Computed values

[DFT-PBEsol] La3Pt3Ni (Imm2), (100) surface, 10.1 Å film: surface formation energy = 1.24 J/m2
[SOGGA] Ir2Cu3 (R-3m, no. 166), (10-11) facet, 6.9 Å thick layer (remark: doubtful: it includes the strain energy of another functional's geometry): surface formation energy = 2.60 J/m2
[DFT-PBEsol] TaW2Mo (Immm, no. 71), (010) facet, 6.7 Å thick layer: surface formation energy = 3.46 J/m2
[DFT-PBEsol] IrCo4Ni3 (P3m1, no. 156), (11-20) facet, 3.8 Å thick layer: surface formation energy = 2.79 J/m2
[DFT-PBEsol] Li2NbVSe4 (P-6m2, no. 187), (11-20) facet, 3.4 Å thick layer: surface formation energy = 0.98 J/m2
[SevenNet-0 (machine-learned potential)] Y2IrIn (P4/mmm, no. 123), (110) facet, 9.7 Å thick layer: surface formation energy = 0.88 J/m2
[SevenNet-l3i5 (machine-learned potential)] CoNiCu4 (R-3m, no. 166), (11-20) facet, 5.7 Å thick layer: surface formation energy = 1.21 J/m2
[DFT-r2SCAN] LaYPdCu (F-43m), (110) surface, 5.0 Å film: surface formation energy = 0.83 J/m2
[HSE12s] RbHS (R3m, no. 160), (11-20) facet, 15.5 Å thick layer (remark: doubtful: it includes the strain energy of another functional's geometry): surface formation energy = 0.19 J/m2
[DFT-r2SCAN] Rb4IrO4 (C2/m, no. 12), (010) facet, 9.7 Å thick layer (remark: doubtful: two programs disagree under PBEsol): surface formation energy = 0.64 J/m2
[MACE-MPA-0 (machine-learned potential)] Ca6SeTe5 (C2/m, no. 12), (010) facet, 13.2 Å thick layer: surface formation energy = 0.57 J/m2
[HSEsol] Ag2CuSnSe4 (I-4, no. 82), (100) facet, 5.9 Å thick layer (remark: doubtful: it includes the strain energy of another functional's geometry): surface formation energy = 0.44 J/m2
[DFT-PBEsol] LaIrGa3 (I4mm, no. 107), (100) facet, 8.6 Å thick layer: surface formation energy = 1.24 J/m2
[SevenNet-l3i5+D3(BJ) (machine-learned potential)] B-Ta2O5, (001) facet, 13.4 Å thick layer: surface formation energy = 1.71 J/m2
[DFT-HSE06] KEuPdO3 (C2/m, no. 12), (100) facet, 6.3 Å thick layer (remark: doubtful: it includes the strain energy of another functional's geometry): surface formation energy = 0.62 J/m2
[N12] Y3Au5 (P-62m, no. 189), (10-10) facet, 18.9 Å thick layer (remark: doubtful: it includes the strain energy of another functional's geometry): surface formation energy = 1.27 J/m2
[DFT-HSE06] Ni2CuAl5 (R3m, no. 160), (11-20) facet, 5.6 Å thick layer (remark: doubtful: it includes the strain energy of another functional's geometry): surface formation energy = 1.34 J/m2
[r2SCAN+SOC] Na5GaGe2 (P2_1/m, no. 11), (001) facet, 8.1 Å thick layer (remark: doubtful: it includes the strain energy of another functional's geometry): surface formation energy = 0.31 J/m2
[HISS] Cu2CdSiS2Se2 (Fmm2, no. 42), (110) facet, 5.5 Å thick layer (remark: doubtful: it includes the strain energy of another functional's geometry): surface formation energy = 0.45 J/m2
[rMS-RPBEl] Pb2SnS3 (Pmmn), (010) surface, 18.6 Å film (remark: doubtful: it includes the strain energy of another functional's geometry): surface formation energy = 0.19 J/m2
[r2SCAN+rVV10] B8 BaO, (11-20) facet, 7.5 Å thick layer: surface formation energy = 0.73 J/m2
[DFT-PBEsol] Zr2PdGe2 (P4/mbm, no. 127), (100) facet, 9.9 Å thick layer: surface formation energy = 1.99 J/m2
[DFT-HSE06] ZrRhAs (P-62m, no. 189), (10-10) facet, 5.7 Å thick layer (remark: doubtful: it includes the strain energy of another functional's geometry): surface formation energy = 2.09 J/m2
[DFT-PBEsol] LiCu2Si (Fm-3m, no. 225), (110) facet, 6.0 Å thick layer: surface formation energy = 1.31 J/m2
[r2SCAN+SOC] ScHf2N3 (P-3m1, no. 164), (10-10) facet, 11.0 Å thick layer (remark: doubtful: it includes the strain energy of another functional's geometry): surface formation energy = 3.06 J/m2
[MACE-MPA-0 (machine-learned potential)] ordered In0.2Ga0.8Sb (I-4, no. 82), (100) facet, 9.8 Å thick layer: surface formation energy = 0.56 J/m2
[r2SCAN+D4] Al2NP (Cm, no. 8), (010) facet, 6.9 Å thick layer: surface formation energy = 1.18 J/m2
[vdW-DF-cx] Ba5Sr4 (I4/mmm, no. 139), (100) facet, 7.2 Å thick layer (remark: doubtful: it includes the strain energy of another functional's geometry): surface formation energy = 0.70 J/m2
[DFT-r2SCAN] Sc4Pt2AgZn (R-3m, no. 166), (11-20) facet, 4.7 Å thick layer: surface formation energy = 1.22 J/m2
[PET-OMAD-S (machine-learned potential)] SrMgAu5 (I-4m2, no. 119), (100) facet, 10.7 Å thick layer: surface formation energy = 1.02 J/m2
[BEEF-vdW] Nb2VSe4 (C2/m, no. 12), (010) facet, 8.6 Å thick layer (remark: not the ground state; doubtful: it includes the strain energy of another functional's geometry): surface formation energy = 0.98 J/m2
[DFT-HSE06] TlHgCl3 (Pnma, no. 62), (001) facet, 13.9 Å thick layer (remark: doubtful: it includes the strain energy of another functional's geometry): surface formation energy = 0.05 J/m2